{"compound": "(10-10)-oriented AuCu5 surface", "space_group": "P-62m", "system": "7.8 Å thick layer", "method": "EAM (force field)", "surface energy γ [J m-2]": 1.56}
{"compound": "(110)-oriented CrIr2Zn surface", "space_group": "P4/mmm", "system": "3.8 Å thick layer", "method": "PET-OMat-S (machine-learned potential)", "surface energy γ [J m-2]": 2.55}
{"compound": "SnTe2", "space_group": "Pa-3", "system": "(110) surface, 5.3 Å film", "method": "PET-MAD-S 1.6 (machine-learned potential)", "surface energy γ [J m-2]": 0.17}
{"compound": "Pb5SnTe6", "space_group": "C2/m", "system": "(010) surface, 6.8 Å film", "method": "r²SCAN", "surface energy γ [J m-2]": 0.47}
{"compound": "Cs2PdH4", "space_group": "P42/mnm", "system": "(100) surface, 9.2 Å film", "method": "BEEF-vdW", "remark": "doubtful: it includes the strain energy of another functional's geometry", "surface energy γ [J m-2]": 0.21}
{"compound": "(100)-oriented LaCuIn3 surface", "space_group": "I4mm", "system": "6.8 Å thick layer", "method": "GAM", "remark": "doubtful: it includes the strain energy of another functional's geometry", "surface energy γ [J m-2]": 0.72}
{"compound": "Ga6P5As", "space_group": "P31m", "system": "(10-10) surface, 17.4 Å film", "method": "SOGGA", "remark": "doubtful: it includes the strain energy of another functional's geometry", "surface energy γ [J m-2]": 0.79}
{"compound": "(111)-oriented cubic YSn3 surface", "system": "5.4 Å thick layer", "method": "LDA", "remark": "doubtful: it includes the strain energy of another functional's geometry", "surface energy γ [J m-2]": 0.76}
{"compound": "(11-20)-oriented BeCdSSe surface", "space_group": "P3m1", "system": "17.1 Å thick layer", "method": "HSE", "surface energy γ [J m-2]": -0.13}
{"compound": "NiCuAl3", "space_group": "R3m", "system": "(11-20) surface, 5.5 Å film", "method": "HSE", "remark": "doubtful: it includes the strain energy of another functional's geometry", "surface energy γ [J m-2]": 1.39}
{"compound": "(11-20)-oriented ZrCuSn surface", "space_group": "P63mc", "system": "8.8 Å thick layer", "method": "GGA-PBEsol", "surface energy γ [J m-2]": 1.59}
{"compound": "NaBi3O4Br2", "space_group": "Amm2", "system": "(110) surface, 3.9 Å film", "method": "PET-OMat-S+D3(BJ) (machine-learned potential)", "surface energy γ [J m-2]": 0.61}